DFT results

crystal & space group & case & theory & result \\
\hline
KNa2BN2 & I4/mmm & conduction-band electrons & r2SCAN with spin–orbit coupling & thermopower S with 1e+18 carriers/cm³ at 600 K -480 μV K⁻¹; thermopower S with 1e+19 carriers/cm³ at 600 K -285 μV K⁻¹; thermopower S with 1e+20 carriers/cm³ at 600 K -114 μV K⁻¹ \\
InGa3O6 & P-1 & - & r2SCAN meta-GGA & electron Fröhlich parameter α_e 1.20; electron-polaron binding energy E_b 83 meV; polaron effective mass m*_p (electron) 0.31 m_e; mean energy of the longitudinal polar phonons 68 meV \\
K3Ba2US6 & C2/m & at 300 K & r2SCAN+rVV10 & intragranular κ_lat along the a axis (grain size 100 nm) 1.4 W/mK; κ_L ∥ b (within one 100 nm grain) 1.3 W/mK; c-axis lattice thermal conductivity of a single 100 nm grain 0.89 W/mK \\
RbCeTe2 & R-3m & - & r2SCAN+rVV10 & vibrational free energy at 50 K 15 meV per atom; vibrational free energy at 100 K 6 meV per atom; vibrational free energy at 200 K -26 meV per atom; vibrational free energy at 298 K -71 meV per atom; vibrational free energy at 600 K -252 meV per atom; vibrational free energy at 1000 K -553 meV per atom \\
Ga4AsP3 & P-43m & conduction-band electrons & PBEsol on HSE06 bands & maximum phonon energy 47 meV \\
YB4 (yttrium tetraboride) & P4/mbm & - & HSE06 with spin–orbit coupling & intrinsic σ/τ along the a axis at 300 K 170 ×10¹⁸ per Ω m s; intrinsic σ/τ along the a axis at 600 K 170 ×10¹⁸ per Ω m s; intrinsic σ/τ along the a axis at 900 K 170 ×10¹⁸ per Ω m s; undoped electrical conductivity over relaxation time along the c axis at 300 K 370 ×10¹⁸ per Ω m s; undoped electrical conductivity over relaxation time along the c axis at 600 K 370 ×10¹⁸ per Ω m s; undoped electrical conductivity over relaxation time along the c axis at 900 K 380 ×10¹⁸ per Ω m s \\
Ba6TeS5 & C2/m & at 300 K & r2SCAN+rVV10 & frequency below which phonons contribute 50% of κ_L 31 cm-1; frequency below which phonons contribute 90% of κ_L 74 cm-1 \\
6R-calcium digermanide & R-3m & conduction-band electrons & HSE06 with spin–orbit coupling & thermopower S with 1e+18 carriers/cm³ at 900 K -74 μV K⁻¹; thermopower S with 1e+19 carriers/cm³ at 900 K -75 μV K⁻¹; thermopower S with 1e+20 carriers/cm³ at 900 K -83 μV K⁻¹; thermopower S with 1e+21 carriers/cm³ at 900 K -94 μV K⁻¹ \\